interstitial C near the interface of SiO2 on the polar faces of 4H-SiC (model 3), 4.9 Å into the amorphous SiO2 from interface 1, the Si face, (0001), of 4H-SiC against SiO2, bonded to 1 O + 1 Si at charge +2, bonded to 1 O + 2 Si at charge -1, Fermi level at the VBM of 4H-SiC, against graphite / HISS (remark: one site in one model; includes a wider rearrangement of the stack; not checked against measurements) / formation energy (charge 0): 5.03 eV / formation energy (charge -1): 7.95 eV
Cu(P(CH3)3)Cp adsorbed on Al-terminated θ-CuAl2(001) precovered with 2.7 CH3CH(CH2)CH3 per nm², 1.83 nm² cell / RPBE//rev-vdW-DF2 (remark: the same calculation in rev-vdW-DF2 missed its lab check on clean surfaces; the search may have missed a lower arrangement of the layer) / formation energy (against Cu(P(CH3)3)Cp(g)): 1.00 eV / change in adsorption energy from the clean surface (positive if weaker): 1.46 eV
SiH2Cl adsorbed on Si-terminated Mo3Si(110) precovered with 5.9 I per nm², 1.35 nm² cell / RPBE//rev-vdW-DF2 (remark: the same calculation in rev-vdW-DF2 missed its lab check on clean surfaces) / formation energy (against SiH4(g), HCl(g) and H2(g)): 0.69 eV / change in adsorption energy from the clean surface (positive if weaker): 2.04 eV
atomic O adsorbed on Al-terminated D023-ZrAl3(110) / optB88-vdW//rev-vdW-DF2 (remark: the same calculation in rev-vdW-DF2 missed its lab check) / formation energy (against H2O(g) and H2(g)): -2.05 eV
atomic O on C6H6-precovered Mo(321) (1.2 C6H6/nm²), 1.67 nm² cell / r2SCAN+rVV10//rev-vdW-DF2 (remark: the same calculation in rev-vdW-DF2 missed its lab check on clean surfaces) / formation energy (against H2O(g) and H2(g)): -2.08 eV
interstitial H near the interface of Al2O3 on Ge(001), 0.5 Å into the amorphous Al2O3 from interface 2, the lower (001) face of Ge against Al2O3, bonded to 1 O at charge +1, bonded to 1 O at charge -1, Fermi level at the VBM of Ge, against H2 molecules / HISS (remark: one site in one model; the H stays a proton, with its electrons on the stack's own atoms; not converged with the cell's size; not checked against measurements) / formation energy (charge -1): 0.79 eV
acac adsorbed on Al-terminated RuAl(100) precovered with 7.4 Al per nm², 1.61 nm² cell, acac: acetylacetonate / RPBE//rev-vdW-DF2 (remark: the same calculation in rev-vdW-DF2 missed its lab check on clean surfaces) / formation energy (against CH4(g), H2O(g) and H2(g)): 4.73 eV
Rh(C2H4)2Cp adsorbed on Rh(100) / RPBE//rev-vdW-DF2 (remark: the same calculation in rev-vdW-DF2 missed its lab check; an adsorbate's ring lies on the surface, and has nearly left its metal; some starts fell apart, so it may be short-lived) / formation energy (against Rh(C2H4)2Cp(g)): -0.74 eV / formation energy (against Rh(s), CH4(g) and H2(g)): 10.61 eV
Ga on Hf's site near the interface of amorphous HfO2 on amorphous InGaZnO4, 5.9 Å into the amorphous HfO2 from interface 2, at a site bonded to 7 O, Fermi level at the VBM of amorphous InGaZnO4, against α-Ga and hcp Hf / HISS (remark: one site in one model; a hybrid's energy for a metal is a doubtful reference; not checked against measurements) / formation energy (charge +1): 5.20 eV / formation energy (charge 0): 7.85 eV / formation energy (charge -1): 9.30 eV
an O vacancy near the interface of HfO2 on GaAs(110), 4.2 Å into the amorphous HfO2 from interface 1, the upper (110) face of GaAs against HfO2, at a site bonded to 4 Hf, Fermi level at the VBM of GaAs, against O2 molecules / HISS (remark: one site in one model; not checked against measurements) / formation energy (charge -2): 10.27 eV
Co(CH3N(CH2)CH2CH2N(CH3)CH3)Cl2 adsorbed on Co/Si-terminated CoSi2(110) / RPBE//rev-vdW-DF2 (remark: the same calculation in rev-vdW-DF2 missed its lab check; some starts fell apart, so it may be short-lived) / formation energy (against Co(s), CH4(g), NH3(g), HCl(g) and H2(g)): 6.51 eV
N(CH3)2(ads) on the mixed Ni–Si termination of NiSi(010) (unit cell edges b < a < c) / optB88-vdW//rev-vdW-DF2 (remark: the same calculation in rev-vdW-DF2 missed its lab check) / formation energy (against CH4(g), NH3(g) and H2(g)): 0.63 eV